K₂CaCl₄ (potassium calcium chloride) in Pbam, orthorhombic was studied in r²SCAN+rVV10 shifted to the HSE06 gap, where its n∞ equals 1.60, its electronic dielectric constant equals 2.55, its index of refraction at 589 nm equals 1.61, its optical anisotropy Δn in the long-wavelength limit equals 0.005, its birefringence Δn at 589 nm equals 0.005 and its Abbe number equals 50.

Hf₄Ni₃P₈ (hafnium nickel phosphide) in P4̄m2, tetragonal was studied in r2SCAN, where its Drude plasma energy ħΩ_p equals 4.02 eV, its vF,rms equals 5.91 ×10⁵ m/s, its ρ·λ equals 19.4 ×10⁻¹⁶ Ω m², its min. plasma freq. equals 1.75 eV, its ωp,max equals 4.77 eV and its ρ0λ along the best axis equals 14.1 ×10⁻¹⁶ Ω m².

Within r²SCAN+rVV10, Rb2N3 in Fdd2 is found to have a formation energy per atom of -0.12 eV/atom.

Within r2SCAN, Sc₄Ru₂RhGa intermetallic in R3̄m, rhombohedral is found to have an absorption cross section per unit volume of a small sphere in water from 400 to 700 nm of 17 μm²/μm³ and an absorption cross section per unit volume of a small sphere in water from 700 to 1350 nm of 5.4 μm²/μm³.